Simulation summary

amorphous SiO2 with 4.1 F per nm², reaction F* + Hf(MeCp)2Me(OMe) → Me* + Hf(MeCp)2F(OMe) (Hf(MeCp)2Me(OMe) = methoxo(methyl)bis(methylcyclopentadienyl)hafnium), 1.45 nm² cell by ωB97M-V//r2SCAN+rVV10 (remark: r2SCAN+rVV10 missed its lab check on barriers; a lower path may exist; one patch of a glass that a learned potential made; the adsorbed molecule has a nearly broken bond; the slab has a lower form) => transition-state energy relative to the adsorbed state 1.30 eV